First-principles data

OSG (SiCOH) with one methyl group per Si atom (modeled as Si22C22O33H66), reaction Si-CH3 + NH3 → Si-NH2 + CH4 of one molecule with one Si-CH3 bond, representative scissile bond of 1.84 Å, attacked Si center bearing 3 O and 1 C, departing C bearing 3 H and 1 Si, angled 109°, 111° and 113° from that bond by rev-vdW-DF2 on r2SCAN+rVV10 geometries (remark: not checked against measurements; the glass is a bond-switching model; other bonds change too) → energy of the molecule beside the bond before it reacts (relative to the free gas and the empty glass) 0.45 eV
Si27C18O45H54 supercell representing low-k OSG (SiCOH) with 2 terminal methyls per 3 Si, reaction Si-O + HBr → Si-Br + H-O of one molecule with one Si-O bond, for one 1.65 Å Si–O bond selected for low transition-state energy, attacked Si coordinated by 3 O and 1 C, leaving O by 2 Si, Si–O–Si angle 127° by r2SCAN+rVV10 (remark: not checked against measurements; the glass is a bond-switching model) → energy of the molecule beside the bond before it reacts (relative to the free gas and the empty glass) -0.15 eV
low-density SiO2 glass, reaction Si-O + HF → Si-F + H-O of one molecule with one Si-O bond, one representative site, d(Si–O) = 1.61 Å, ∠Si–O–Si = 146°, attacked Si bound to 4 O, leaving O to 2 Si by PBE0-D3(BJ) on r2SCAN+rVV10 geometries (remark: not checked against measurements; the glass is a bond-switching model) → energy of the molecule beside the bond before it reacts (relative to the free gas and the empty glass) -0.32 eV
amorphous SiBCN with 8% H (modelled as Si28B24N54C8H10), reaction Si-N + NH3 → Si-NH2 + H-N of one molecule with one Si-N bond, at one 1.84 Å bond picked for a low transition state and for a low product, with the attacked Si bonded to 4 N, and the leaving N to 3 Si at angles of 108° and 129° to the bond by r2SCAN+rVV10 (remark: not checked against measurements; the glass is a bond-switching model; this glass's gap and easiest reactions may be those of defects) → energy of the molecule beside the bond before it reacts (relative to the free gas and the empty glass) -1.41 eV
hydrogenated amorphous SiCN with 39 atomic percent hydrogen (simulated as Si36N22C28H54), reaction Si-H + NH3 → Si-NH2 + H2 of one molecule with one Si-H bond, one representative 1.49 Å bond, attacked Si coordinated by 2 H and 2 C, leaving H by 1 Si by rev-vdW-DF2 on r2SCAN+rVV10 geometries (remark: not checked against measurements; the glass is a bond-switching model; includes a lasting rearrangement of the glass) → energy of the molecule beside the bond before it reacts (relative to the free gas and the empty glass) -0.23 eV
amorphous SiO2 with one OH group to six Si (modelled as Si36O75H6), reaction Si-O + H2O → Si-OH + H-O of one molecule with one Si-O bond, at one 1.62 Å bond picked as typical, with the attacked Si bonded to 4 O, and the leaving O to 2 Si at an angle of 131° to the bond by rev-vdW-DF2 on r2SCAN+rVV10 geometries (remark: not checked against measurements; the glass is a bond-switching model) → energy of the molecule beside the bond before it reacts (relative to the free gas and the empty glass) -0.26 eV
non-crystalline HfO2, reaction Hf-O + NH3 → Hf-NH2 + H-O of one molecule with one Hf-O bond, one typical site with d(Hf–O) = 2.2 Å, CN(attacked Hf) = 6 O, CN(leaving O) = 4 Hf, ∠Hf–O–Hf = 99°, 102° and 105° to this bond by r2SCAN+rVV10 (remark: not checked against measurements; a learned potential made the glass; other bonds change too; the search is unsure in glasses with a metal) → energy of the molecule beside the bond before it reacts (relative to the free gas and the empty glass) -0.57 eV
amorphous ZrSiO4, reaction Zr-O + H2O → Zr-OH + H-O of one molecule with one Zr-O bond, at one 2.09 Å bond picked for a low transition state, with the attacked Zr bonded to 5 O, and the leaving O to 3 Zr at angles of 98° and 149° to the bond by r2SCAN on r2SCAN+rVV10 geometries (remark: not checked against measurements; a learned potential made the glass; other bonds change too; the search is unsure in glasses with a metal) → energy of the molecule beside the bond before it reacts (relative to the free gas and the empty glass) -1.15 eV
phosphorus-doped oxide (PSG) with 1 P per 8 Si (Si32P4O74 cell), reaction P-O + H2O → P-OH + H-O of one molecule with one P-O bond, at a representative 1.57 Å P–O bond, attacked P coordinated by 4 O, leaving O by 1 P and 1 Si, P–O–Si angle 132° by PBE0-D3(BJ) on r2SCAN+rVV10 geometries (remark: not checked against measurements; the glass is a bond-switching model) → energy of the molecule beside the bond before it reacts (relative to the free gas and the empty glass) -0.58 eV
a-Si:H (10% H, H12Si108 cell), reaction Si-Si + NH3 → Si-NH2 + H-Si of one molecule with one Si-Si bond, at one representative 2.36 Å bond, attacked Si coordinated to 4 Si, leaving Si coordinated to 4 Si at 88°, 102° and 111° to that bond by PBE0-D3(BJ) on r2SCAN+rVV10 geometries (remark: not checked against measurements; a learned potential made the glass; other bonds change too; some cells of the glass have a lower form) → energy of the molecule beside the bond before it reacts (relative to the free gas and the empty glass) 1.07 eV
hydrogenated a-SiC containing 42 atom % H (Si40C44H60 supercell), reaction Si-C + H2O → Si-OH + H-C of one molecule with one Si-C bond, at a representative 1.9 Å Si–C bond, with the attacked Si coordinated by 4 C, and the leaving C by 2 H and 2 Si at 106°, 108° and 109° to that bond by rev-vdW-DF2 on r2SCAN+rVV10 geometries (remark: not checked against measurements; the glass is a bond-switching model) → energy of the molecule beside the bond before it reacts (relative to the free gas and the empty glass) -0.16 eV
FSG (SiOF) with 7 at.% F (modeled as Si36F8O68), reaction Si-F + HF → Si-F + HF of one molecule with one Si-F bond, one bond (1.58 Å) selected as representative, nearest neighbors of the attacked Si: F 1.58 Å, O 1.60 Å, O 1.61 Å, O 1.61 Å, leaving F bonded to 1 Si by rev-vdW-DF2 on r2SCAN+rVV10 geometries (remark: not checked against measurements; the glass is a bond-switching model) → energy of the molecule beside the bond before it reacts (relative to the free gas and the empty glass) -0.35 eV
silicon-rich a-SiN:H ([H] = 13 at.%, cell composition Si52N56H16), reaction Si-H + H2O → Si-OH + H2 of one molecule with one Si-H bond, at one 1.49 Å bond picked for a low transition state and for a low product, with the attacked Si bonded to 2 H and 2 N, and the leaving H to 1 Si by PBE0-D3(BJ) on r2SCAN+rVV10 geometries (remark: not checked against measurements; the glass is a bond-switching model) → energy of the molecule beside the bond before it reacts (relative to the free gas and the empty glass) -0.45 eV
amorphous Si2N2O, reaction Si-N + H2 → Si-H + H-N of one molecule with one Si-N bond, at one 1.69 Å bond picked as typical, with the attacked Si bonded to 1 O and 3 N, and the leaving N to 3 Si at angles of 90° and 156° to the bond by rev-vdW-DF2 on r2SCAN+rVV10 geometries (remark: not checked against measurements; a learned potential made the glass) → energy of the molecule beside the bond before it reacts (relative to the free gas and the empty glass) 0.34 eV
organosilicate glass (SiCOH) with one methyl group to three Si (modelled as Si30C10O55H30), reaction Si-CH3 + NH3 → Si-NH2 + CH4 of one molecule with one Si-CH3 bond, at one 1.83 Å bond picked for a low product, with the attacked Si bonded to 3 O and 1 C, and the leaving C to 3 H and 1 Si at angles of 109°, 112° and 113° to the bond by r2SCAN+rVV10 (remark: not checked against measurements; the glass is a bond-switching model) → energy of the molecule beside the bond before it reacts (relative to the free gas and the empty glass) -0.03 eV
non-crystalline HfAl2O5, reaction Al-O + NH3 → Al-NH2 + H-O of one molecule with one Al-O bond, for one representative 1.82 Å Al–O bond, attacked Al coordinated by 5 O, leaving O by 3 Al, at 98° and 132° to the breaking bond by r2SCAN on r2SCAN+rVV10 geometries (remark: not checked against measurements; a learned potential made the glass; other bonds change too; the search is unsure in glasses with a metal) → energy of the molecule beside the bond before it reacts (relative to the free gas and the empty glass) 1.64 eV
amorphous SiOCN with 11% H (modelled as Si40O40N18C10H14), reaction Si-C + HF → Si-F + H-C of one molecule with one Si-C bond, at one 1.98 Å bond picked for a low product, with the attacked Si bonded to 3 O and 1 C, and the leaving C to 2 H and 2 Si at angles of 101°, 102° and 140° to the bond by PBE0-D3(BJ) on r2SCAN+rVV10 geometries (remark: not checked against measurements; the glass is a bond-switching model) → energy of the molecule beside the bond before it reacts (relative to the free gas and the empty glass) -0.48 eV
borophosphosilicate glass with three B and two P to 14 Si (modelled as Si28B6P4O75), reaction P-O + HF → P-F + H-O of one molecule with one P-O bond, at one 1.57 Å bond picked as typical, with the attacked P bonded to 4 O, and the leaving O to 1 P and 1 Si at an angle of 134° to the bond by r2SCAN on r2SCAN+rVV10 geometries (remark: not checked against measurements; the glass is a bond-switching model) → energy of the molecule beside the bond before it reacts (relative to the free gas and the empty glass) -0.51 eV
hydrogen-free a-SiOC containing 9 at.% carbon (Si42C10O64 cell), reaction Si-O + H2O → Si-OH + H-O of one molecule with one Si-O bond, one site selected for a low-lying transition state and product, d(Si–O) = 1.68 Å, ∠Si–O–Si = 125°, attacked Si with 3 O and 1 C neighbors, leaving O with 2 Si by PBE0-D3(BJ) on r2SCAN+rVV10 geometries (remark: not checked against measurements; the glass is a bond-switching model) → energy of the molecule beside the bond before it reacts (relative to the free gas and the empty glass) -0.48 eV
hybrid organosilica glass (SiCOH) with CH2 substituted for one in four bridging oxygens (simulation cell Si32C16O48H32), reaction Si-O + HBr → Si-Br + H-O of one molecule with one Si-O bond, one representative site, d(Si–O) = 1.62 Å, ∠Si–O–Si = 136°, attacked Si bound to 4 O, leaving O to 2 Si by PBE0-D3(BJ) on r2SCAN+rVV10 geometries (remark: not checked against measurements; the glass is a bond-switching model) → energy of the molecule beside the bond before it reacts (relative to the free gas and the empty glass) 0.30 eV
non-crystalline Zr2Al2O7, reaction Al-O + NH3 → Al-NH2 + H-O of one molecule with one Al-O bond, at one 1.83 Å bond between the attacked Al (bonded to 5 O) and the leaving O (bonded to 2 Al and 1 Zr, at 111° and 127° to the bond), selected for its low transition state by rev-vdW-DF2 on r2SCAN+rVV10 geometries (remark: not checked against measurements; a learned potential made the glass; the search is unsure in glasses with a metal) → energy of the molecule beside the bond before it reacts (relative to the free gas and the empty glass) -0.12 eV
hydrogenated amorphous silicon nitride (SiN:H) with 20% H (modelled as Si44N62H26), reaction Si-H + HBr → Si-Br + H2 of one molecule with one Si-H bond, at one 1.48 Å bond picked for a low transition state, with the attacked Si bonded to H at 1.48, N at 1.74, N at 1.75 and N at 1.78 Å, and the leaving H to 1 Si by r2SCAN on r2SCAN+rVV10 geometries (remark: not checked against measurements; the glass is a bond-switching model) → energy of the molecule beside the bond before it reacts (relative to the free gas and the empty glass) -0.39 eV
amorphous SrTiO3, reaction Sr-O + H2O → Sr-OH + H-O of one molecule with one Sr-O bond, at one 2.59 Å bond picked as typical, with the attacked Sr bonded to 7 O, and the leaving O to 1 Ti and 3 Sr at angles of 89°, 97° and 110° to the bond by rev-vdW-DF2 on r2SCAN+rVV10 geometries (remark: not checked against measurements; a learned potential made the glass; other bonds change too; the search is unsure in glasses with a metal) → energy of the molecule beside the bond before it reacts (relative to the free gas and the empty glass) 0.10 eV